* KH2PO3Se (Cm), +3.6% shear strain between [100] and [010]: r2SCAN meta-GGA average nearest-neighbor distance 1.516 Å, shortest P–X distance (X in the first shell) 1.527 Å, longest P–X distance (X = first-shell neighbor) 1.585 Å
* C3 Ta3 Ti1 W2 (P3m1, trigonal): WC (remark: doubtful: it includes the strain energy of another functional's geometry) enthalpy of formation -0.52 eV per atom